Calculated properties

TASK on r²SCAN+rVV10 geometries predicts that the TiN/o-Hf$_{0.5}$Zr$_{0.5}$O$_{2}$/TiN stack in short circuit ((001)-oriented Pca2_1 film, Ti-terminated (111) electrodes) (8 cation planes thick, ordered alloy, rock-salt TiN strained to fit the film, single domain, polarization counted from cubic fluorite, with Si in place of all the outermost cations at its top interface) (remark: not checked against measurements; an interface reacted; such voltages were far off in lab checks, mostly with the wrong sign) has a built-in voltage (top electron barrier minus bottom, at zero displacement field) of 0.48 V.